VInF3 (space group C2/m), (010) face, 8.0 Å slab | HSE06 | magnetic moment: 0.50 μB/atom
WNi2Co (space group Ama2) | PBEsol | computed electronic band gap: 0.00 eV
Mg12RhIn3 (space group P4/mmm), Al_In center (site 2 of 2), doped with 16.7% aluminum | mTASK | DOS within ~0.4 eV of EF: 0.347 states/eV per atom
LaPt4Ga6 (space group P-6m2) | PBEsol | computed electronic band gap: 0.00 eV